Calculated properties

formula, symmetry, system, theory, result
Fe3Sn, No. 194, "point defect Zn_Sn, sublattice concentration 1/6", DFT-PBEsol, "unit cell dimension a 5.307 Å; c-axis lattice parameter 4.230 Å; doped-site bond distance d_avg, averaged over the 12 nearest neighbours 2.622 Å; relative change in volume per atom -2.198 %"
TiPt3S8, P-3m1, "Bi substituting for Pt (site 1 of 2), 1 in 12", r²SCAN+D3(BJ), "unit cell dimension a 3.528 Å; c-axis lattice parameter 21.68 Å; doped-site bond distance d_avg, averaged over the 6 nearest neighbours 2.640 Å; relative change in volume per atom 2.788 %"
CaCu2O3, No. 59, "point defect Sr_Ca, sublattice concentration 1/8", DFT-r2SCAN, "unit cell dimension a 4.013 Å; lattice constant b 10.55 Å; c-axis lattice parameter 3.483 Å; doped-site bond distance d_avg, averaged over the 6 nearest neighbours 2.530 Å; relative change in volume per atom 1.053 %"
ilmenite-type CuVO3, No. 148, "point defect Ag_V, sublattice concentration 1/8", DFT-r2SCAN, "unit cell dimension a 5.000 Å; c-axis lattice parameter 13.98 Å; doped-site bond distance d_avg, averaged over the 3 nearest neighbours 2.119 Å; relative change in volume per atom 2.369 %"
CaZnAs, No. 12, -, DFT-HSE06, unit cell dimension a 10.06 Å; lattice constant b 4.221 Å; c-axis lattice parameter 6.628 Å; density 4.329 g/cm^3; average nearest-neighbor distance ⟨dNN⟩ 2.701 Å; β angle of the conventional unit cell 100.5 deg
YSc4AlN6, No. 10, "point defect Sr_Y, sublattice concentration 1/4", DFT-r2SCAN, "unit cell dimension a 5.599 Å; lattice constant b 3.180 Å; c-axis lattice parameter 7.877 Å; doped-site bond distance d_avg, averaged over the 6 nearest neighbours 2.439 Å; relative change in volume per atom 1.591 %"
Sr2PtH4, No. 139, "point defect Co_Pt, sublattice concentration 1/5", DFT-r2SCAN, "unit cell dimension a 3.816 Å; c-axis lattice parameter 14.12 Å; doped-site bond distance d_avg, averaged over the 2 nearest neighbours 1.572 Å; relative change in volume per atom 0.020 %"
YZr2Zn9, No. 12, "point defect Nb_Zr, sublattice concentration 1/6", DFT-r2SCAN, "unit cell dimension a 9.060 Å; lattice constant b 5.228 Å; c-axis lattice parameter 8.818 Å; doped-site bond distance d_avg, averaged over the 16 nearest neighbours 3.054 Å; relative change in volume per atom -1.006 %"
TaW3S5Se3, No. 8, -, r²SCAN+D3(BJ), unit cell dimension a 25.72 Å; lattice constant b 3.258 Å; c-axis lattice parameter 5.643 Å
ScZrPd4Ga2, No. 187, -, DFT-r2SCAN, unit cell dimension a 4.281 Å; c-axis lattice parameter 8.574 Å
VGaO3, No. 194, "point defect In_Ga, sublattice concentration 1/8", DFT-r2SCAN, "unit cell dimension a 3.217 Å; c-axis lattice parameter 11.79 Å; doped-site bond distance d_avg, averaged over the 5 nearest neighbours 2.041 Å; relative change in volume per atom 2.140 %"
In2Al3Sb5, I-4m2, -, DFT-r2SCAN, unit cell dimension a 4.468 Å; c-axis lattice parameter 31.67 Å
Cs2LiBi, No. 63, "point defect As_Bi, sublattice concentration 1/8", DFT-r2SCAN, "unit cell dimension a 11.82 Å; lattice constant b 8.907 Å; c-axis lattice parameter 6.843 Å; doped-site bond distance d_avg, averaged over the 2 nearest neighbours 2.507 Å; relative change in volume per atom -2.339 %"
Nb2AlC MAX phase, P63/mmc, "Se substituting for C, 1 in 8", DFT-r2SCAN, "unit cell dimension a 3.135 Å; c-axis lattice parameter 14.12 Å; doped-site bond distance d_avg, averaged over the 6 nearest neighbours 2.420 Å; relative change in volume per atom 3.191 %"
TiMo2VS8, No. 156, "point defect Ta_Mo (site 1 of 2), sublattice concentration 1/6", r²SCAN+D3(BJ), "unit cell dimension a 3.223 Å; c-axis lattice parameter 24.25 Å; doped-site bond distance d_avg, averaged over the 6 nearest neighbours 2.440 Å; relative change in volume per atom 0.596 %"
tetragonal SrTiO3, No. 140, "point defect Ba_Sr, sublattice concentration 1/8", DFT-PBEsol, "unit cell dimension a 5.511 Å; c-axis lattice parameter 7.814 Å; doped-site bond distance d_avg, averaged over the 12 nearest neighbours 2.792 Å; relative change in volume per atom 0.925 %"